Computed values

RPBE//rev-vdW-DF2 predicts that the dissociation of adsorbed Si3H8 into adsorbed SiH3SiHSiH3 and H on the Br-covered, Si-terminated Mo3Si(110) surface (7.4 Br nm⁻²) (1.35 nm² cell) (remark: not checked against measurements; it may split as it lands; the layer rearranges into a higher form than its reference, and a lower one may exist) has a reaction energy relative to isolated adsorbed species, without coadsorbate interactions of 1.91 eV. rev-vdW-DF2 predicts that the reaction SiI2N(CH3)2* → N(CH3)2* + SiI2* on Si-terminated Mo5Si3(110) (remark: not checked against measurements) has a reaction energy relative to isolated adsorbed species, without coadsorbate interactions of -0.69 eV. r²SCAN+rVV10//rev-vdW-DF2 gives Cl loss from SiHCl3* to give SiHCl2* and Cl* on the Si-terminated (112) facet of tetragonal-phase MoSi2 already carrying 14.5 F adatoms per nm² (1.24 nm² cell) (remark: not checked against measurements; the surface itself rearranges; the layer rearranges into a higher form than its reference, and a lower one may exist; an adsorbed state may be short-lived; the layer has a lower arrangement that the search missed; may include a further rebuilding of the surface) a reaction energy relative to isolated adsorbed species, without coadsorbate interactions of 0.41 eV. optB88-vdW//rev-vdW-DF2 gives the elementary step BHOC(CH3)(CHC(CH3)(O))* → BOC(CH3)(CHC(CH3)(O))* + H* over the Pt(111) slab (remark: not checked against measurements) a reaction energy relative to isolated adsorbed species, without coadsorbate interactions of -0.48 eV. RPBE//rev-vdW-DF2 gives the surface reaction Al(CH2CHCH2)Cl_ads → AlCl_ads + CH2CHCH2_ads on NiAl(100), Al termination (remark: this method puts whole depositions too far uphill) a reaction energy relative to isolated adsorbed species, without coadsorbate interactions of -0.91 eV. r²SCAN+rVV10 predicts that the reaction AlMe2(OiPr) → AlMe(OiPr)* + Me* (dissociative adsorption) on bare Rh(111) facet (0.99 nm² cell) (remark: not checked against measurements; r2SCAN+rVV10's magnetism here may be an artefact) has an E_rxn (product vs. separated reactants) of -2.82 eV and a reaction energy relative to the separated reactants, product at the best site found of -2.87 eV. HSE06-D3(BJ)//r²SCAN+rVV10 gives the etch step (*Ge)2GeF2 + Br2(g) → (*Ge)GeBrF2 + *GeBr (Br2 breaking the Ge-Ge back bond; once the site has reacted with 1 F2) on Ge(111), with one F on each top Ge atom (1.25 nm² cell) (remark: not checked against measurements; an adsorbed atom starts beneath the surface; other bonds change too) a reaction energy relative to the separated reactants, at the most favorable site found of -0.87 eV. rev-vdW-DF2 gives the reaction SiOCH(CH3)2* → CH3CH(CH3)O* + Si* on Si/Ti-terminated C54-TiSi2(131) (axes a < b < c) (remark: not checked against measurements) a reaction energy relative to isolated adsorbed species, without coadsorbate interactions of -0.45 eV. r²SCAN+rVV10//rev-vdW-DF2 predicts that the reaction Si2H6* → 2 SiH3* on Si-terminated MnP-type RhSi(011) (axes b < a < c) precovered with 8.8 Cl per nm² (1.58 nm² cell) (remark: not checked against measurements; an adsorbed state may be short-lived) has a reaction energy relative to isolated adsorbed species, without coadsorbate interactions of -1.82 eV. optB88-vdW//rev-vdW-DF2 gives the reaction OH* → H* + O* on Si/Ti-terminated Ti5Si3(0001) (remark: not checked against measurements; the program warned about an electronic state; an adsorbed atom has sunk below the surface) a reaction energy relative to isolated adsorbed species, without coadsorbate interactions of -2.53 eV. r²SCAN+rVV10 predicts that the reaction NH3(g) → NH2* + H* (dissociative adsorption; NH2 goes to the In rest atom and H to the In adatom) at an adatom and the nearest rest atom (bare In and bare In) on clean InN(0001)-2×2 with In adatoms (1.30 nm² cell) (remark: not checked against measurements; its electronic state is in doubt; the path was followed in a higher electronic state) has an E_rxn (product vs. separated reactants) of -1.49 eV. RPBE//r²SCAN+rVV10 predicts that the reaction GeCl3* + H* → GeCl2* + HCl(g) (elimination from an adsorbed fragment; the group's Cl leaves with the other site's H) at neighbouring atoms of two dimers in one row (Ge-GeCl3 and Ge-H) on silicon (001)-2x1 passivated with hydrogen except at the sites involved (2.36 nm² cell) (remark: not checked against measurements; the path's product lies well above the lowest) has a reaction energy to the separated products of 1.73 eV, a reaction energy to the adsorbed products, before desorption of 1.93 eV and a desorption energy of the gas-phase product of -0.19 eV. PBE0-D3(BJ) on r²SCAN+rVV10 geometries gives the reaction P-O + CH3OH → P-OCH3 + H-O of one molecule with one P-O bond in borophosphosilicate glass (BPSG) with 3 B and 2 P atoms per 14 Si atoms (Si28B6P4O75 cell) (at one 1.57 Å bond picked as typical, with the attacked P bonded to 4 O, and the leaving O to 1 P and 1 Si at an angle of 123° to the bond) (remark: the same calculation in r2SCAN+rVV10 missed its lab check on reaction energies; the glass is a bond-switching model) an E(product) − E(empty glass) − E(free molecule) of 0.08 eV. r²SCAN+rVV10//rev-vdW-DF2 predicts that CH3CCHCCH2* → CH2CCHCCH2* + H* on Al/Cu-terminated η2-CuAl(001) (axes b < c < a) (remark: not checked against measurements) has a reaction energy relative to isolated adsorbed species, without coadsorbate interactions of 0.57 eV. optB88-vdW//rev-vdW-DF2 gives the reaction Hf(MeCp)2* + H* → Hf(MeCp)* + MeCpH* on Si-terminated HfSi(210) (axes b < c < a) (MeCpH: 1-methylcyclopentadiene) (remark: this method puts whole depositions too far uphill) a reaction energy relative to isolated adsorbed species, without coadsorbate interactions of 0.49 eV. rev-vdW-DF2 gives SiH4* dissociation to SiH3* and H* on the Ni/Si-terminated NiSi(111) surface at a preadsorbed CH2CHCH2 coverage of 1.7 nm⁻² (1.16 nm² cell) (remark: not checked against measurements; it may split as it lands) a reaction energy relative to isolated adsorbed species, without coadsorbate interactions of -1.17 eV. r²SCAN+rVV10//rev-vdW-DF2 gives N2H4* → NH2NH* + H* on acac-precovered Ir(211) (1.6 acac/nm²) (1.82 nm² cell, acac: acetylacetonate) (remark: not checked against measurements; the layer rearranges into a higher form than its reference, and a lower one may exist; the layer has a lower arrangement that the search missed; the search may have missed a lower arrangement of the layer) a reaction energy relative to isolated adsorbed species, without coadsorbate interactions of -0.36 eV. r²SCAN+rVV10//rev-vdW-DF2 gives the reaction Zr(CH3O)(MeCp)2(CH3)* → Zr(CH3O)(MeCp)(CH3)* + (MeCp)* on Al-terminated D023-ZrAl3(110) (remark: this method puts whole depositions too far uphill) a reaction energy relative to isolated adsorbed species, without coadsorbate interactions of -0.76 eV. r²SCAN+rVV10//rev-vdW-DF2 predicts that the reaction Mo(N(CH3)2)3(NH3)* → Mo(HN(CH3)2)(N(CH3)2)2(NH2)* on Mo/N-terminated β-Mo2N(001) (remark: this method puts whole depositions too far uphill) has a reaction energy relative to isolated adsorbed species, without coadsorbate interactions of -0.62 eV. r²SCAN+rVV10//rev-vdW-DF2 gives AlH(CH3)Cl(a) → Al(CH3)Cl(a) + H(a) on RuAl(110)-Al/Ru (remark: this method puts whole depositions too far uphill; the slab's lower magnetic state isn't used) a reaction energy relative to isolated adsorbed species, without coadsorbate interactions of -0.02 eV. r²SCAN+rVV10 gives the reaction In-O + HBr → In-Br + H-O of one molecule with one In-O bond in amorphous In2O3 (lowest found in a search over such bonds) (remark: this method missed its lab check on reaction energies; a learned potential made the glass; the search is unsure in glasses with a metal; the attacked bond doesn't fully break) an E(product) − E(empty glass) − E(free molecule) of -0.39 eV. r²SCAN+rVV10//rev-vdW-DF2 predicts that the surface reaction Ta(NH2)I3(ads) + H(ads) → Ta(NH2)I2(ads) + HI(ads) on N-terminated ε-TaN(10-11) (remark: this method puts whole depositions too far uphill) has a reaction energy relative to isolated adsorbed species, without coadsorbate interactions of 2.18 eV. r²SCAN on r²SCAN+rVV10 geometries predicts that the reaction Si-N + HBr → Si-Br + H-N of one molecule with one Si-N bond in Si40O40N18C10H14 model of amorphous SiOCN with 11 at.% hydrogen (at one 1.74 Å bond picked as typical, with the attacked Si bonded to 3 O and 1 N, and the leaving N to 1 H and 2 Si at angles of 107° and 139° to the bond) (remark: the same calculation in r2SCAN+rVV10 missed its lab check on reaction energies; the glass is a bond-switching model; the attacked bond doesn't fully break) has an E(product) − E(empty glass) − E(free molecule) of 1.37 eV. r²SCAN+rVV10 gives the reaction Si-H + NH3 → Si-NH2 + H2 of one molecule with one Si-H bond in silicon-rich hydrogenated amorphous silicon nitride (SiN:H) with 13% H (modelled as Si52N56H16) (at one 1.49 Å bond picked for a low transition state, with the attacked Si bonded to 2 H and 2 N, and the leaving H to 1 Si) (remark: this method missed its lab check on reaction energies; the glass is a bond-switching model) an energy change on reaction (starting from the free gas and the empty glass, by-product lost to the gas phase, negative if energetically favoured) of -0.73 eV. PBE0-D3(BJ) on r²SCAN+rVV10 geometries predicts that the reaction Si-O + HBr → Si-Br + H-O of one molecule with one Si-O bond in glassy Si4O5N2 (at one 1.61 Å bond picked as typical, with the attacked Si bonded to 3 O and 1 N, and the leaving O to 2 Si at an angle of 149° to the bond) (remark: the same calculation in r2SCAN+rVV10 missed its lab check on reaction energies; a learned potential made the glass; the attacked bond doesn't fully break) has an E(product) − E(empty glass) − E(free molecule) of 1.83 eV. ωB97M-V//r²SCAN+rVV10 gives the reaction CH3* + H* → CH4(g) (recombinative desorption) at two top atoms that face each other across a trough (In-CH3 and Sb-H) on otherwise adsorbate-free InSb(110) surface (1.80 nm² cell) (remark: not checked against measurements) a reaction energy to the separated products of -0.99 eV, a reaction energy to the adsorbed products, before desorption of -1.22 eV and a desorption energy of the gaseous product of 0.23 eV. rev-vdW-DF2 predicts that Cl loss from SiHCl3* to give SiHCl2* and Cl* on the Si-terminated (112) facet of tetragonal-phase WSi2 already carrying 12.9 O adatoms per nm² (1.24 nm² cell) (remark: not checked against measurements; the surface itself rearranges; may include a further rebuilding of the surface) has a reaction energy relative to isolated adsorbed species, without coadsorbate interactions of -0.48 eV. RPBE//rev-vdW-DF2 gives CH3CHNHCH3(a) → CH3CNHCH3(a) + H(a) on CoSi2(110)-Co/Si (remark: not checked against measurements) a reaction energy relative to isolated adsorbed species, without coadsorbate interactions of 0.59 eV. r²SCAN+rVV10//rev-vdW-DF2 predicts that the reaction Ti(cyclo[CCHCHCHCH])(Cp)* → Ti(Cp)* + cyclo[CCHCHCHCH]* on N/Ti-terminated TiN(100) (remark: this method puts whole depositions too far uphill) has a reaction energy relative to isolated adsorbed species, without coadsorbate interactions of 1.63 eV. HSE06-D3(BJ)//r²SCAN+rVV10 predicts that the reaction PHC(CH3)3* → PH* + H* + CH2C(CH3)2(g) (β-hydride elimination; the group's β H atom goes to a surface As atom that is bonded to its site) at two bonded surface atoms (Al-PHC(CH3)3 and As-H) on otherwise adsorbate-free AlAs(110) surface (1.36 nm² cell) (remark: not checked against measurements) has a reaction energy to the separated products of 3.01 eV. r²SCAN+rVV10 gives the reaction Al-O + HF → Al-F + H-O of one molecule with one Al-O bond in glassy MgAl2O4 (at one 1.74 Å bond picked as typical, with the attacked Al bonded to 4 O, and the leaving O to 2 Al and 1 Mg at angles of 94° and 122° to the bond) (remark: this method missed its lab check on reaction energies; a learned potential made the glass; other bonds change too; the search is unsure in glasses with a metal; the molecule falls apart with no barrier; the attacked bond doesn't fully break; includes a lasting rearrangement of the glass) an E(product) − E(empty glass) − E(free molecule) of -0.37 eV. r²SCAN+rVV10 predicts that the reaction Si-O + H2 → Si-H + H-O of one molecule with one Si-O bond in borosilicate glass (Si30B8O72 model, Si:B = 15:4) (at one 1.63 Å bond picked as typical, with the attacked Si bonded to 4 O, and the leaving O to 2 Si at an angle of 126° to the bond) (remark: this method missed its lab check on reaction energies; the glass is a bond-switching model) has an E(product) − E(empty glass) − E(free molecule) of 1.50 eV.